When FeNi4Pt4 [#139] is calculated with r2SCAN, the magnetic moment is 0.90 μB per atom.